First-principles data

We ran HSE06 hybrid DFT on a phosphorus-for-germanium substitution in zinc-blende Si0.5Ge0.5 (long-range-ordered alloy) (remark: shallow levels aren't counted) and found that its sole stable charge state q is 1 e. We ran HSE06 hybrid DFT on a molybdenum-for-tungsten substitution in 2H-WSe2 in P63/mmc (remark: shallow levels aren't counted) and found that its sole stable charge state q is 0 e. We ran HSE06 hybrid DFT on a chlorine-for-tellurium substitution in cubic CdTe (remark: shallow levels aren't counted) and found that its sole stable charge state q is 1 e. We ran HSE06 hybrid DFT on a hydrogen–titanium defect pair (H_i–Ti_In) in cubic In2O3 (remark: shallow levels aren't counted) and found that its sole stable charge state q is 2 e. We ran HSE06 hybrid DFT on a silicon–sulfur defect pair (Si_Ga–S_As) in CuAu-type In0.5Ga0.5As (long-range-ordered alloy) (remark: shallow levels aren't counted) and found that its sole stable charge state q is 2 e. We ran HSE06 hybrid DFT on a nitrogen–indium defect pair (N_Se–In_Zn) in zinc-blende ZnSe in F-43m (remark: shallow levels aren't counted) and found that its sole stable charge state q is 0 e. We ran HSE06 hybrid DFT on a magnesium–aluminum defect pair (Mg_Zn–Al_Zn) in ZnGaInO4 in P2/m (long-range-ordered alloy) (remark: shallow levels aren't counted) and found that its sole stable charge state q is 1 e. We ran HSE06 hybrid DFT on a fluorine-for-oxygen substitution in wurtzite ZnO (remark: shallow levels aren't counted) and found that its sole stable charge state q is 1 e. When a fluorine–gallium defect pair (F_i–Ga_Si) in c-Si is calculated with HSE06 hybrid DFT (remark: shallow levels aren't counted), the sole stable charge state q is 0 e. When a silicon–carbon defect pair (Si_In–C_P) in zinc-blende InP in F-43m is calculated with HSE06 hybrid DFT (remark: shallow levels aren't counted), the sole stable charge state q is 0 e. When a hydrogen–hydrogen defect pair (H_i–H_i) in 2H-MoS2 in P63/mmc is calculated with HSE06 hybrid DFT (remark: shallow levels aren't counted), the sole stable charge state q is 0 e. We ran HSE06 hybrid DFT on Ga on Si's site next to P on Si's site in 4H-SiC in P63mc (remark: shallow levels aren't counted) and found that its sole stable charge state q is 0 e. We ran HSE06 hybrid DFT on an antimony–carbon defect pair (Sb_Ge–C_Ge) in alpha-Ge (remark: shallow levels aren't counted) and found that its sole stable charge state q is 1 e. When an oxygen-for-sulfur substitution in tungstenite (WS2) in P63/mmc is calculated with HSE06 hybrid DFT (remark: shallow levels aren't counted), the sole stable charge state q is 0 e. When N on As's site in zinc-blende GaAs in F-43m is calculated with HSE06 hybrid DFT (remark: shallow levels aren't counted), the sole stable charge state q is 0 e. When a fluorine–fluorine defect pair (F_O–F_O) in rhombohedral AlLaO3 in R-3c is calculated with HSE06 hybrid DFT (remark: shallow levels aren't counted), the sole stable charge state q is 2 e. We ran HSE06 hybrid DFT on a vacancy–fluorine defect pair (V_Sn–F_O) in α-SnO in P4/nmm (remark: shallow levels aren't counted) and found that its sole stable charge state q is -1 e. We ran HSE06 hybrid DFT on a lithium interstitial defect in monoclinic Ga2O3 (remark: shallow levels aren't counted) and found that its sole stable charge state q is 1 e.